Simulation summary

- O(2×2)/Ru(0001) surface with hcp-site O at 1/4 ML coverage, surface Ru atom (bonded to 9 Ru, and to N of the adsorbate; 0.9 Å below the adsorbate-free surface's top heavy atom) beside intact adsorbed NO, coverage 0.99 per nm²: r2SCAN ΔSCF on r2SCAN+rVV10 geometries Ru 3d5/2 binding energy (referenced to the Fermi level, calibrated to one measured line) 280.39 eV, ruthenium 3d5/2 core-electron binding energy shift (ΔCEBE) from the same level in the substrate 0.39 eV, initial-state term of ΔEB(Ru 3d5/2) relative to the substrate line 0.13 eV, screening component of the substrate-referenced ruthenium 3d5/2 binding-energy shift 0.26 eV